First-principles data

1. 5-layer stack of WSe2 in AbA BaB CbC BcB CbC stacking, sites labeled bottom to top, uppercase for anions and lowercase for cations: r²SCAN+rVV10 (remark: not checked against measurements) calculated bandgap 1.22 eV
2. amorphous phase of In-Ga-Zn-O with 2:2:1 cation stoichiometry, O atom (bonded to 3 In and 1 Zn; to 3 In without the defect; 3.36 Å from the defect) at interstitial H (charge -1; as a hydroxyl; nearest metals Zn at 2.4 Å, Zn at 2.5 Å, In at 2.8 Å, In at 2.9 Å and In at 2.9 Å): LAK on r²SCAN geometries (remark: such values missed their lab check; a learned potential made the glass; metals trap two of the electrons, and in HSE06 such forms are almost never as stable as charge +1; includes a lasting rearrangement of the glass) ¹⁷O quadrupole coupling constant (C_Q) 2.83 MHz
3. amorphous Al2SiO5 network, one H2 molecule, transition state at the bottleneck of one cell, in a ring of 2 Al, 3 Si and 5 O atoms, centered 1.64 Å from the nearest atom of the unperturbed glass, shortest contact H–O 2.00 Å: r²SCAN+rVV10 (remark: a learned potential made the glass) highest harmonic vibrational wavenumber of the guest in the rigid glass 4490 1/cm, harmonic vibrational frequency of the guest's 2nd highest mode with the glass atoms frozen 1040 1/cm, rigid-host harmonic frequency ω of guest mode 3 (in descending order of frequency) 780 1/cm, rigid-host harmonic frequency ω of guest mode 4 (in descending order of frequency) 470 1/cm, rigid-host harmonic frequency ω of guest mode 5 (in descending order of frequency) 350 1/cm
4. surface decomposition of Al(C2H5)* to Al* + C2H5* on the mixed Al/Sc termination of Al3Sc(111): rev-vdW-DF2 (remark: this method puts whole depositions too far uphill) reaction energy with each species adsorbed separately 0.20 eV